First-principles data

Q: What does r2SCAN give for a neutral tin-on-cadmium antisite defect (SnCd) in orthorhombic CdK2Sn (Cmcm) (simulation box of 32 atoms) (remark: doubtful: the k-mesh, or the interpolation on it, may be too coarse)?
A: The mean outward shift of the defect site's first shell of neighbours is 0.133 Å and the largest shift of a host atom is 0.136 Å.

Task: estimate the PET-MAD-S 1.6 (machine-learned potential) result for the (110) surface of ZrPd2In (P4/mmm) (4.8 Å film).
Answer: surface energy 1.11 J/m2

Task: estimate the LDA result for the (11-20) surface of Ti (R-3m) (5.8 Å film).
Answer: calculated band gap 0.00 eV
Experimentally, bulk Ti (hexagonal) has a band gap of 0 eV (a metal, no gap).

Task: estimate the HSE06 result for the (11-20) trigonal IrLiMnO6 surface (P312) (thickness t = 10.0 Å).
Answer: largest spin moment on one atom 2.699 μB

Q: What does SevenNet-l3i5+D3(BJ) (machine-learned potential) give for rhombohedral Sc2Se3 (R-3c)?
A: The elastic constant C44 is 27.38 GPa, the highest zone-centre vibration of the computed cell is 289.0 cm⁻¹, the Poisson's ratio (Hill average) is 0.354, the longitudinal speed of sound in a polycrystal is 4.788 km/s, the transverse speed of sound in a polycrystal is 2.278 km/s and the elastic Debye temperature is 265.4 K.

Task: estimate the r2SCAN result for a tantalum substitutional (TaY) in hcp Y (P6_3/mmc) (site fraction 1/36).
Answer: density of states within about 0.4 eV of the Fermi level 1.566 states/eV per atom

Q: What does r2SCAN give for the neutral aluminum vacancy (VAl) (13-fold site) in tetragonal Al4Co (I4/mmm) (simulation box of 25 atoms)?
A: The density of states within about 0.4 eV of the Fermi level is 0.398 states/eV per atom.

Task: estimate the PBEsol result for rhombohedral I6LaNaTl2 (R3).
Answer: mean electronic relative permittivity 4.457 and long-wavelength refractive index (mean over directions) 2.111

Q: What does HSE06 give for the neutral aluminum vacancy (VAl) (7-fold site) in rhombohedral Al3Pd4Y (R-3m) (simulation box of 32 atoms)?
A: The density of states within about 0.4 eV of the Fermi level is 0.356 states/eV per atom.

Task: estimate the r2SCAN+rVV10 result for hexagonal Mg2RhSi (P6_3/mmc).
Answer: density of states within about 0.2 eV of the Fermi level 0.208 states/eV per atom

Task: estimate the PBEsol result for substitutional bismuth on the selenium site (BiSe) in monoclinic AuSeTl (C2/m) (site fraction 1/12).
Answer: density of states within about 0.4 eV of the Fermi level 0.162 states/eV per atom

Q: What does PET-OMat-S (machine-learned potential) give for the neutral molybdenum vacancy (Vac_Mo) (site 3 of 3) in trigonal Mo5N8V3 (P-3m1) (32-atom supercell, referenced to the pure elements)?
A: The formation energy is 1.84 eV.